First-principles data

[r²SCAN] Pd6Au2BP [R-3]: colour CIELAB (L*) = 78, colour CIELAB (a*) = -1, colour CIELAB (b*) = 2, colour CIELAB (C*) = 2
[r²SCAN] IrPt3Ge4 [Pm]: colour CIELAB (L*) = 75, colour CIELAB (a*) = 0.00, colour CIELAB (b*) = -2, colour CIELAB (C*) = 2
[r²SCAN] PdIrSc₂ [P4/mmm, #123]: colour CIELAB (L*) = 74, colour CIELAB (a*) = 0.00, colour CIELAB (b*) = 16, colour CIELAB (C*) = 16
[r²SCAN] Sc2Ni4Zn5 [Fmmm]: colour CIELAB (L*) = 77, colour CIELAB (a*) = 1, colour CIELAB (b*) = -3, colour CIELAB (C*) = 3
[r²SCAN] Co₂YSiC [Cmcm, #63]: colour CIELAB (L*) = 76, colour CIELAB (a*) = 2, colour CIELAB (b*) = 3, colour CIELAB (C*) = 3
[r²SCAN] AlPd₂La [Pnma, #62]: colour CIELAB (L*) = 78, colour CIELAB (a*) = 2, colour CIELAB (b*) = 4, colour CIELAB (C*) = 5
[r²SCAN] AlCu [Cm, #8]: colour CIELAB (L*) = 89, colour CIELAB (a*) = 0.00, colour CIELAB (b*) = -1, colour CIELAB (C*) = 1
[r²SCAN] Ru₂FeTa [P4/mmm, #123]: colour CIELAB (L*) = 82, colour CIELAB (a*) = -1, colour CIELAB (b*) = 2, colour CIELAB (C*) = 2
[r²SCAN] Ru₃Ba₂B₅ [C2, #5]: colour CIELAB (L*) = 72, colour CIELAB (a*) = -1, colour CIELAB (b*) = 1, colour CIELAB (C*) = 2
[r²SCAN] InSc₃O [Imma, #74]: colour CIELAB (L*) = 74, colour CIELAB (a*) = 3, colour CIELAB (b*) = -2, colour CIELAB (C*) = 4
[r²SCAN] Ag8Se [I4/mmm]: colour CIELAB (L*) = 83, colour CIELAB (a*) = -3, colour CIELAB (b*) = 4, colour CIELAB (C*) = 5
[r²SCAN] Ti2GaGe [P21/m]: colour CIELAB (L*) = 75, colour CIELAB (a*) = 0.00, colour CIELAB (b*) = 1, colour CIELAB (C*) = 1
[r²SCAN] La3Pt2Ga3 [Cmcm]: colour CIELAB (L*) = 76, colour CIELAB (a*) = 5, colour CIELAB (b*) = 12, colour CIELAB (C*) = 13
[r²SCAN] Zn₂PtNi [Fm3̄m, #225]: colour CIELAB (L*) = 78, colour CIELAB (a*) = -5, colour CIELAB (b*) = -3, colour CIELAB (C*) = 6
[r²SCAN] Ag₅AsSe₆ [C2/m, #12]: colour CIELAB (L*) = 64, colour CIELAB (a*) = 0.00, colour CIELAB (b*) = -9, colour CIELAB (C*) = 9
[r²SCAN] Ru₂Ta₂Y [I4/mmm, #139]: colour CIELAB (L*) = 74, colour CIELAB (a*) = 1, colour CIELAB (b*) = 0.00, colour CIELAB (C*) = 1
[r²SCAN] Sc6Sn2O [Fm-3m]: colour CIELAB (L*) = 69, colour CIELAB (a*) = 1, colour CIELAB (b*) = -2, colour CIELAB (C*) = 3
[r²SCAN] Au₄MgY₂La [R3̄m, #166]: colour CIELAB (L*) = 83, colour CIELAB (a*) = 0.00, colour CIELAB (b*) = 17, colour CIELAB (C*) = 17
[r²SCAN] Mn₂Np [Fd3̄m, #227]: colour CIELAB (L*) = 84, colour CIELAB (a*) = 5, colour CIELAB (b*) = 9, colour CIELAB (C*) = 10
[r²SCAN] TiNb4Al [P21/m]: colour CIELAB (L*) = 81, colour CIELAB (a*) = 3, colour CIELAB (b*) = 7, colour CIELAB (C*) = 7
[r²SCAN] InPd₇ [I4/mmm, #139]: colour CIELAB (L*) = 84, colour CIELAB (a*) = 1, colour CIELAB (b*) = 3, colour CIELAB (C*) = 3
[r²SCAN] ZnPdRhSr₂ [Imm2, #44]: colour CIELAB (L*) = 73, colour CIELAB (a*) = 4, colour CIELAB (b*) = 2, colour CIELAB (C*) = 4
[r²SCAN] Ag₂Pt₂B [P4/mbm, #127]: colour CIELAB (L*) = 71, colour CIELAB (a*) = 1, colour CIELAB (b*) = -7, colour CIELAB (C*) = 7
[r²SCAN] FeMnVSi [F4̄3m, #216]: colour CIELAB (L*) = 84, colour CIELAB (a*) = 0.00, colour CIELAB (b*) = -1, colour CIELAB (C*) = 1